CrPoI [P21/m] / r²SCAN+rVV10 / volume per atom 31 A^3/atom
triclinic Mo2Co2Te2O13 [P1, No. 1] / r²SCAN+U+rVV10 / volume per atom 16 A^3/atom